{"formula": "TiW2CN2", "sg": "P3m1", "xc": "GGA-PBEsol", "bulk modulus [GPa]": 349}
{"formula": "Nb2PtAu", "sg": "P4/mmm", "xc": "rSCAN", "formation energy [eV per atom]": -0.38}
{"formula": "LaThN2I", "sg": "P2_1/m", "case": "under 2 GPa", "xc": "HISS+SOC", "computed smallest direct gap [eV]": 3.440}
{"formula": "Au2HPS4", "sg": "P1", "xc": "optPBE-vdW", "volume [Å³ per atom]": 23.5}
{"formula": "TaNb2W3 intermetallic", "sg": "P4/mmm", "xc": "OFR2", "formation energy [eV per atom]": -0.07}
{"formula": "TaNb2W2Mo", "sg": "Amm2", "xc": "GGA-PBEsol", "bulk modulus [GPa]": 247}
{"formula": "Hf3ZrO2S2", "sg": "P3m1", "xc": "WC", "density of states within about 0.2 eV of the Fermi level [states/eV per atom]": 0.356}
{"formula": "Ta2AlSn3", "sg": "Fmm2", "xc": "PET-OMat-S (machine-learned potential)", "elastic Debye temperature [K]": 249.7}
{"formula": "Zn5SeTe4", "sg": "R3m", "xc": "GGA-PBEsol", "formation energy [eV per atom]": -0.44}
{"formula": "Rb2LiBi intermetallic", "sg": "Cmcm", "xc": "vdW-DF-C09", "volume [Å³ per atom]": 39.7}
{"formula": "KNaCu2Te2 (potassium sodium copper telluride)", "sg": "C2/m", "xc": "GGA-PBEsol", "volume [Å³ per atom]": 25.5}
{"formula": "Cs6Au4BrCl", "sg": "I4/mmm", "xc": "r2SCAN+SOC", "volume [Å³ per atom]": 38.7}